GGA-PBEsol run on Al2 Co1 Hf3 Zr3 (No. 189) finished: calculated electronic band gap = 0.0 eV
HSEsol run on In2AlNAs2 (P3m1), (11-20) surface, 3.9 Å film finished: electron affinity (EA) = 3.6 eV
r2SCAN+D3(BJ) run on Br2 Nb1 S2 (No. 12) finished: volume = 24 A^3/atom
r2SCAN+rVV10 run on NbW3S3Se5 (Pm), neutral Se vacancy (site 4 of 5), 24-atom cell (remark: doubtful: the average over energy may be far from the value at the Fermi level itself, and can even change the other way) finished: electronic DOS in a window of about ±0.4 eV centered on the Fermi energy = 0.180 states/eV per atom
r²SCAN run on ZrTi2NiSi4 (Pm) finished: electronic DOS in a window of about ±0.4 eV centered on the Fermi energy = 0.544 states/eV per atom
GW (G₀W₀@r2SCAN) run on BeP2 (beryllium diphosphide) (No. 15), vanadium substituting for phosphorus (site 1 of 5), 1 in 16 finished: calculated largest eigenvalue gap in the neighborhood of the Fermi level = 0.359 eV, calculated highest occupied to lowest unoccupied eigenvalue gap = 0.359 eV
HSE run on Na3AsS4 (sodium thioarsenate) (No. 31) finished: optical absorption threshold at 10 per micron = 4.140 eV, 589 nm reflectivity = 10.24 %, real refractive index (589 nm) = 1.941, k at 589 nm = 0.000, real refractive index (193 nm) = 2.236, k at 193 nm = 1.043
r2SCAN+rVV10 run on Au1 Sb1 Sn3 (No. 14) (remark: doubtful: it includes the strain energy of another functional's geometry) finished: E_f = 0.0 eV/atom
GGA-PBEsol run on Fe4 Hf5 Zn1 (No. 123), (101)-oriented surface, 12.2 Å film finished: electronic DOS in a window of about ±0.2 eV centered on the Fermi energy = 0.820 states/eV per atom
GGA-PBEsol run on Mo6 Nb5 Ti1 (No. 71) finished: volume = 16 A^3/atom
r²SCAN run on BiScTe3 (R3m), sheet, 2 layers (remark: doubtful) finished: electron affinity (EA) = 5.2 eV
PET-OMat-S (machine-learned potential) run on Co4 Ni8 Pt1 (No. 12), (001)-oriented surface, 10.2 Å film finished: surface energy γ = 2.7 J/m²